Compound, Symmetry, System, Functional, Remark, Result
Lu₂CS, R-3m, on the lattice of Y2CS, GGA-PBEsol, -, calculated electronic band gap 0.0 eV
CaBrCl, Cmmm, -, GGA-PBEsol, -, me* 0.64 m_e
CsRbSb₂O₅, P1, -, GGA-PBEsol, -, volume per atom 20 Å^3/atom
NaInSb, P1, -, optB88-vdW, doubtful: it includes the strain energy of another functional's geometry, formation enthalpy -0.3 eV atom⁻¹
InB₃NP₃, Pm, -, r²SCAN, -, "D_calc 3.926 g/cm^3; mean distance to the closest neighbouring atom 1.885 angstrom; unit cell dimension a 5.714 angstrom; lattice constant b 2.669 angstrom; length of lattice vector c 7.441 angstrom; ∠(a, c) of the conventional cell 108.7 degrees"
BaMgAg₂Al, F222, F222 order, r²SCAN, -, volume per atom 25 Å^3/atom
PbH3Cl, Cmc21, -, HSE06+D3, -, calculated minimum direct band gap 5.040 eV; hole effective mass (harmonic mean over directions) 1.649 m_e
Rb₂AsGeH, P2₁/m, -, GGA-PBEsol, doubtful: the gap is so narrow that the bands may be inverted, me* 0.17 m_e
Ba₂SrCdTe₄, P2/m, -, LDA, -, formation enthalpy -1.4 eV atom⁻¹
Mg₄ZrTiO₈, P-1, -, r²SCAN, doubtful, me* 3.51 m_e
C₂₈H₁₂F₄N₄O₂S₂, P-1, at 1 GPa, PET-MAD-S 1.6+D3(BJ) (machine-learned potential), without LO-TO splitting, maximum zone-center phonon frequency (no LO-TO splitting) 3207 cm⁻¹
GaVO₄, Pnc2, -, PET-OMAD-S (machine-learned potential), -, lowest ω_opt(Γ) (< 0 if imaginary) 135.3 cm⁻¹
TiZnCd₂, P4/mmm, on the lattice of TiZnIn2, HSE03, doubtful, isotropic Poisson ratio (VRH) 0.278; longitudinal wave velocity of the polycrystalline aggregate 4.095 km s⁻¹; isotropic aggregate VS 2.269 km s⁻¹; θD from elastic constants 283.5 K
Ba₂ZnAl, Imm2, -, LDA, doubtful: it includes the strain energy of another functional's geometry, formation enthalpy -0.1 eV atom⁻¹
FePd₆Sb, P4/mmm, +1.5% biaxial strain in the (001) plane, LDA, -, magnetic moment per atom 0.5 μB per atom
TiSi3O8, P2/m, -, GGA-PBEsol, -, calculated minimum direct band gap 1.185 eV